When ZrS [P63/mmc] is calculated with r²SCAN, the computed energy band gap is 0.00 eV. As measured, ZrS (NaCl type, Fm-3m) has a band gap of 0 eV (a metal, no gap).
When ordered CsBr0.5Cl2.5 [P2/m, No. 10] is calculated with HSE06, on the structure from r2SCAN+rVV10, the high-frequency dielectric constant (HSE06) is 3.29.
We ran r²SCAN on the gold selenide AuSe2 [Pa-3, No. 205] and found that its volume per atom is 22.8 Å³/atom.
When the sodium copper fluoride NaCuF4 [I4/mcm, No. 140] is calculated with r²SCAN, the clamped-ion dielectric permittivity ε(∞) is 2.56, the minimum optical vibrational frequency is 66 cm-1, the highest Γ-point phonon frequency including LO–TO splitting is 704 cm-1 and the frequency of Na vibrating in phase with its periodic images is 188 cm-1.
We ran r²SCAN on BaAlGe [P63/mmc] and found that its E_f is -0.58 eV/atom.
We ran r2SCAN+rVV10 on magnesium pyrosulfate (MgS2O7) [P-1, No. 2] and found that its volume per atom is 13.1 Å³/atom.
When Ba2HfNbN4 [P4mm] is calculated with r²SCAN, the E_f is -1.35 eV/atom.
We ran r²SCAN on KRuAs [P4/nmm] and found that its calculated density is 4.00 g cm⁻³, its energy relative to competing phases is -23 meV per atom, its cohesive energy of the solid is 3.81 eV/atom and its D(E_F) is 0.42 per eV per atom.
We ran r2SCAN+rVV10 on K2ZnSn2Se6 [P4/ncc] and found that its magnetic moment is 0.00 μB/atom.
We ran linear response in PBEsol on ScPd2Be3 intermetallic [P6/mmm, No. 191] and found that its electron-phonon interaction constant λ is 0.82.
When Rb3MoO3F3 [R3, No. 146] is calculated with at 0 K, r2SCAN, the largest clamped electro-optic coefficient is 3.57 pm/V, the clamped n³r along the optimal direction is 12.5 pm/V and the maximum clamped n³r/ε (ε along the applied field) is 1.86 pm/V.
We ran a fit to the RPA's screening (on r2SCAN's bands) on the barium tin sulfide BaSnS2 [Cc, No. 9] and found that its screening parameter is 1.20 Å⁻¹.
When Zr2CN [R-3m] is calculated with PBEsol, at 300 K with vibrations, the V(300 K) from PBEsol including phonons is 12.38 Å³/atom.
We ran r²SCAN on the strontium platinum germanide SrPtGe [Pnma, No. 62] and found that its width of the photon-energy interval showing hyperbolic behaviour is 0.00 eV, its chroma is 13, its CIELAB lightness is 73, its colour coordinate a* is 1, its b* color value (+ yellow, − blue) is 13 and its smallest principal plasma frequency ħω_p is 2.95 eV.
When Hg2Zn3(CN)4Cl2 [Cm] is calculated with r2SCAN, of the electrons alone, at long wavelengths, the birefringence magnitude is 0.542 and the optical index n is 1.734.
When Tl4OCl2 [I-42m, No. 121] is calculated with the Wannier-Mott model (on r2SCAN's masses and permittivity), the Wannier-Mott exciton radius is 9.4 Å and the E_b (Wannier-Mott) is 0.152 eV.